| Crystal | Case | Theory | Remark | Result |
|---|---|---|---|---|
| interstitial H near the interface of GeO2 on Ge(001) | 3.7 Å into the amorphous GeO2 from interface 1, bonded to 1 O at charge +1, bonded to 1 O at charge -1 | TASK | one site in one model; shallow levels aren't counted; the H stays a proton, with its electrons on the stack's own atoms | charge state of lowest formation energy with E<sub>F</sub> at the germanium valence band edge 1 e; stable charge q with the Fermi energy at the bottom of the Ge conduction band -1 e |
| gas-phase dissociation GeMe2(NH2)2 → GeMe(NH2)2 + CH3 | - | CCSD(T)//ωB97X-D3(BJ) | not checked against measurements | BDE(0 K) 3.39 eV |
| gaseous SiF(NH2) | name: amidofluorosilicon | PBE0-D3(BJ)//ωB97X-D3(BJ) | not checked against measurements | vertical ionisation energy (VIE) 9.65 eV; AIE 9.18 eV |
| Mg on B's site in free-standing monolayer h-BN | - | r2SCAN+rVV10 | such values missed their lab check | trap level E<sub>t</sub> − E<sub>v</sub> (0/1+) -0.30 eV; defect level ε(+1/0) with respect to the vacuum level -6.34 eV; trap level E<sub>t</sub> − E<sub>v</sub> (1−/0) 1.60 eV; defect level ε(0/-1) with respect to the vacuum level -4.44 eV |
| amorphous SiO2 with 4.1 OH per nm² | O atom (in C5H13O2Si; bonded to C and Si; accepting an H bond from O; one of 2 alike) of the adsorbed product of the step O-H* + Si(nPr)(OMe)3 → O-Si(nPr)(OMe)2* + MeOH, coverage 0.69 per nm² | HSE06 ΔSCF on r2SCAN+rVV10 geometries | its lab check passed, but had no case like this; one small patch, and a learned potential made the glass; the surface is metastable, as it has a lower form; the product may have lower forms | O 1s BE (vs. E<sub>vac</sub> of the adsorbate-free surface, one-point calibration to experiment) 538.54 eV; O 1s BE shift from the substrate signal 0.37 eV |
| short-circuited IrAl/KNbO<sub>3</sub>/IrAl (001) heterostructure with Ir-terminated IrAl and with KNbO<sub>3</sub> in the tetragonal P4mm phase | 17 cation layers, NbO<sub>2</sub>-terminated, CsCl-type IrAl strained to match the film, abrupt interfaces, single domain | r2SCAN+rVV10 | not checked against measurements | min. principal electrode strain for lattice matching to the film (tensile > 0) -6.1 %; maximum principal strain of the electrode matched to the film (tensile positive) -6.1 % |
| thermal ALD of Ru on Ru(10-15) using sequential pulses of Ru(C<sub>6</sub>H<sub>6</sub>)(chd), O<sub>2</sub> and H<sub>2</sub> | doses: 10 Pa for 2 s then 100 Pa for 10 s then 100 Pa for 10 s, with 5 s purges, chd: 1,3-cyclohexadiene | a mean-field microkinetic model on rev-vdW-DF2 (worse than guessing on published processes) | this model missed its lab check; every site acts as a step edge in the model; the precursor already loosens a ligand as it lands; the model has no sink for the precursor's carbon, so any that stays limits growth; no sign that the precursor is stable; rests on which adsorbates are assumed to crowd each other; the precursor may go on decomposing, so the real window may end far lower; the film may be impure | atomic layer deposition window, upper temperature (scanned 50–400 °C) 300 °C |
| the reaction CHC* → CH* + C* on Co/Si-terminated CoSi(100) precovered with 12.8 Si per nm² | 1.17 nm² cell | r2SCAN+rVV10//rev-vdW-DF2 | not checked against measurements; the surface itself rearranges; the products may have a lower form, or attract; the slab's lower magnetic state isn't used | reaction energy at infinite separation of the adsorbed species 0.52 eV |